First-principles data

At the HSE06-D3(BJ)//r2SCAN+rVV10 with a ωB97M-V cluster correction level, the etch step (*O)3SiF + HBr(g) → (*O)2SiBrF + *OH (HBr breaking the Si-O back bond) on (101)-oriented α-cristobalite SiO2 with 4.9 single surface silanol groups per square nanometer (1.63 nm² cell) (remark: not checked against measurements) shows an adsorption energy of the pre-reaction complex (negative if exothermic) of -0.35 eV and a ΔE (separated reactants → product) of 0.88 eV.
According to rev-vdW-DF2//r2SCAN+rVV10, the etch step (*N)2SiF2 + MeOH(g) → (*N)SiF2(OCH3) + *NH (MeOH breaking the Si-N back bond; once the site has reacted with 1 HF; the site also has a dative bond to *NH2) on β-Si3N4(0001) with NH2 and NH coverages of 6.0 and 6.0 nm⁻² (1.50 nm² cell) (remark: not checked against measurements) has an adsorption energy of the pre-reaction complex (negative if exothermic) of -0.57 eV.
At the r2SCAN+rVV10 level, the reaction SiHCl(g) + H* → SiH2Cl* (insertion in a surface bond) at a surface Si atom at a step's edge on H-covered 4H-SiC(000-1) with bilayer steps (2.62 nm² cell) (remark: not checked against measurements) shows a precursor-state adsorption energy before reaction (negative = bound) of -0.93 eV and a reaction energy ΔE, separated reactants → product of -2.18 eV.
At the ωB97M-V//r2SCAN+rVV10 level, the etch step (*Si)2SiF2 + H2O(g) → (*Si)SiF2(OH) + *SiH (H2O breaking the Si-Si back bond; once the site has reacted with 1 HF) on Si(100)-(2×1), with one H on each dimer atom (1.18 nm² cell) (remark: not checked against measurements) shows an adsorption energy of the unreacted molecule (negative = exothermic) of -0.27 eV and a ΔE_rxn (separated reactants → product) of -0.94 eV.
At the HSE06-D3(BJ)//r2SCAN+rVV10 level, the reaction SnCl4(g) + H* → SnCl3* + HCl(g) (exchange with a surface group; the two bonds swap partners) at a surface Ge atom next to Si on H-covered Si(001)-2×1 (2.36 nm² cell) (remark: not checked against measurements) shows a precursor-state adsorption energy before reaction (negative = bound) of -0.55 eV, an E(separated products) − E(separated reactants) of -0.79 eV, a ΔE_rxn from the separated reactants to the adsorbed products, prior to desorption of -1.07 eV and a desorption energy E_des (gaseous product) of 0.28 eV.
According to HSE06-D3(BJ)//r2SCAN+rVV10, the reaction BCl3(g) + H* → BCl2* + HCl(g) (exchange with a surface group; the two bonds swap partners) at a surface Ge atom on H-covered Ge(110) (1.36 nm² cell) (remark: not checked against measurements) has a precursor-state adsorption energy before reaction (negative = bound) of -0.37 eV, an E(separated products) − E(separated reactants) of 0.59 eV, a ΔE_rxn from the separated reactants to the adsorbed products, prior to desorption of 0.42 eV and a desorption energy E_des (gaseous product) of 0.17 eV.
According to rev-vdW-DF2//r2SCAN+rVV10, the ligand transfer F* + Al(CH3)3 → CH3* + AlF(CH3)2, which hands CH3 to a top Zn atom (originally bonded to 4 F and 1 O) on fluorine-passivated wurtzite ZnO(10-10) with 11.9 fluorine atoms per nm² (1.34 nm² cell) (remark: not checked against measurements; the surface is metastable, as it has a lower form) has an adsorption energy of the unreacted molecule (negative = exothermic) of -0.98 eV, an energy of reaction between the separated reactants and the separated products of -0.60 eV, a ΔE_rxn (separated reactants → adsorbed products, before desorption) of -1.85 eV, a desorption energy of the product molecule of 1.26 eV and a ΔE_rxn (separated reactants → separated products, lowest-energy surface configuration found) of -0.83 eV.
At the ωB97M-V//r2SCAN+rVV10 level, the ligand transfer O* + SOCl2 → O-SOCl* + Cl*, which hands Cl to a top Hf atom (originally bonded to 6 O) on bare monoclinic HfO2(-111) (1.31 nm² cell) (remark: not checked against measurements) shows an adsorption energy of the unreacted molecule (negative = exothermic) of -1.26 eV.